{"formula": "CaCdBi4O12", "sg": "Pm", "case": "neutral O vacancy (site 6 of 8), 36-atom cell, from the pure elements", "xc": "WC", "remark": "doubtful: it includes the strain energy of another functional's geometry", "energy of formation [eV]": 0.9}
{"formula": "Ge₃Si₃N₈", "sg": "P-6, hexagonal", "case": "neutral point defect Si(N) (next to 2 Ge and 1 Si), 28-atom cell, from the pure elements", "xc": "r²SCAN", "energy of formation [eV]": 6.5}